Calculated properties

compound	symmetry	case	expt.	functional	remark	result
InAl2P3	P3m1	(11-20) face, 8.0 Å thin film	-	GLLB-SC	-	computed smallest direct gap 2.947 eV
cubic Ag2O	-	(111) face, 13.6 Å thin film	-	r2SCAN meta-GGA	-	ionization potential 5.0 eV
ZrTiTe2Se2	-	2D form	-	SevenNet-0 (machine-learned potential)	-	formation energy -1.0 eV/atom
GaAlSeS2	Cm	-	-	PET-OMAD-S (machine-learned potential)	-	shear modulus (Hill average) 31.40 GPa; Young's modulus (Hill average) 81.58 GPa; highest zone-centre vibration of the computed cell 437.4 cm⁻¹; energy of mixing from GaAlS3 and GaAlSe3 in the Cm structure -0.372 meV/atom; Poisson's ratio (Hill average) 0.299; longitudinal speed of sound in a polycrystal 5.211 km/s
Si7C5Ge2	P1	neutral vacancy on the germanium sublattice (site 1 of 2), 28-atom supercell	-	DFT-LDA	-	density of states within about 0.4 eV of the Fermi level 0.136 states/eV per atom
SnGe4Si	Imm2	-	-	PET-OMat-S (machine-learned potential)	-	lowest optical phonon at the zone centre (negative if imaginary) 60.55 cm⁻¹
ZrSn2S6	-	neutral Sn vacancy in a sheet, 27-atom cell	-	SCAN	doubtful	electron affinity 5.3 eV
FeMoSi2	P2_1	-	-	DFT (PBEsol)	-	formation energy -0.4 eV/atom
Ga2AsBr	R3m	sulfur dopant on a bromine site, 25% S-doped, at a (0001) biaxial strain of -0.5% (ordered structure's axes)	-	rev-vdW-DF2	-	computed widest gap near the Fermi level 0.957 eV; computed gap between filled and empty levels 0.000 eV
CuSnP2	I-42d	(110) surface, 3.9 Å film	-	DFT (PBE)	-	computed band gap 0.0 eV
MgZnSe2	P3m1	(11-20) face, 10.4 Å thin film	-	r2SCAN+D4	doubtful: it includes the strain energy of another functional's geometry	surface energy 0.5 J/m2
Si7C2Ge5	R3m	arsenic dopant on a germanium site (site 4 of 5), 1 out of 15	-	GFN1-xTB (tight binding)	doubtful: the cells may differ in a second way, such as a distortion that only some of them made, so their differences needn't come from the stated change	density of states within about 0.4 eV of the Fermi level 0.130 states/eV per atom
δ-MoN	P6_3mc	-	a = 5.725, c = 5.608 Å (hexagonal, superstructure cell with doubled axes)	DFT (PBEsol)	-	lattice constant a 5.687 Å; lattice constant c 5.623 Å
SrCaSi	Pnma	neutral antisite calcium on the strontium sublattice, 24-atom supercell	-	r2SCAN meta-GGA	-	mean outward shift of the defect site's first shell of neighbours -0.024 Å; largest shift of a host atom 0.054 Å
NbRu2Al	P4/mmm	(110) face, 4.4 Å thin film	-	DFT (PBEsol)	doubtful: it includes the strain energy of another functional's geometry	surface energy 2.6 J/m2
YSc2N3	P-3m1	-	-	DFT-LDA	-	formation energy -2.2 eV/atom